DFT results

AuLiO (Cmme), neutral vacancy on the lithium sublattice, 24-site supercell, all Δμ = 0 relative to the elemental phases | PBE (remark: doubtful: it includes the strain energy of another functional's geometry) | E_form 3.07 eV
PbSe (Cmcm), two-dimensional crystal, 1-layer slab | PBEsol | ionisation energy 4.53 eV